First-principles data

tetragonal TiIrRhPb (No. 119) by r²SCAN+SOC → volume 16.2 Å³ per atom